Simulation summary

According to PBE+D3(BJ), a 2D sheet of MgSn5O6 [Pmm2] (2L) has a mean distance to the nearest neighbour of 2.152 Å, a height between the outermost atoms of 7.210 Å and a mean spacing of the layers of 4.818 Å. At the GGA-PBEsol level, MoSi2-type Au2Al (001) (film thickness 13.1 Å) shows a mean distance to the nearest neighbour of 2.716 Å, a distance between the film's outermost nuclei of 11.49 Å and a shortest distance between two atoms of 2.675 Å. At the GGA-PBE level, RbLaO2 (11-20) [R-3m] (film thickness 7.5 Å) shows a mean distance to the nearest neighbour of 2.413 Å, a distance between the film's outermost nuclei of 5.926 Å and a shortest distance between two atoms of 2.243 Å. At the DFT-LDA level, a 2D sheet of MnP2SnSe6 shows a mean distance to the nearest neighbour of 2.326 Å, a height between the outermost atoms of 3.420 Å, a lattice constant a of 6.496 Å and a mean distance from Se to its nearest neighbour of 2.211 Å.